According to DFT-PBEsol, Ta3WMo4N4 [P4mm, tetragonal] (biaxially strained by +1.5% in the (001) plane) has a density of states N(E) averaged over approximately EF ± 0.4 eV of 0.331 states/eV per atom, an elastic strain energy of 10.50 meV/atom and a direction-averaged in-plane stress σip (positive for tension) of 9.367 GPa.
According to DFT-PBE, Hf2NbN3 [P-3m1] has a cell volume per atom of 11 Å^3/atom.
At the DFT-PBEsol level, WReO6 [P4/mmm] (+1% uniaxial strain along [001]) shows a cell parameter a of 5.353 Å, a unit cell dimension c of 3.823 Å, a density ρ of 7.064 g/cc, a mean nearest-neighbour distance of 1.890 Å, a minimum distance from O to its nearest neighbors of 1.877 Å and a longest O bond length in the first coordination shell of 1.911 Å.
At the GFN1-xTB (tight binding) level, ordered Ga0.5Al0.5As [P3m1, trigonal] shows a cell volume per atom of 23 Å^3/atom.